DFT results

Within SCAN+rVV10, As_Al⁰ (site 2 of 4) in Al2In2AsSb3 (space group Cm, monoclinic) (48-atom host supercell, chemical potentials taken from the elemental phases) (remark: doubtful: it includes the strain energy of another functional's geometry) is found to have a formation energy of 1.57 eV.